1. HfFeCu4 [F-43m, No. 216]: r2SCAN volume per atom 13.2 Å^3/atom
2. CeCoGeH [P4/nmm, No. 129]: r2SCAN (remark: doubtful: the average over energy may be far from the value at the Fermi level itself, and can even change the other way) near-Fermi-level density of states (DOS, window half-width ≈ 0.2 eV) 0.955 states/eV per atom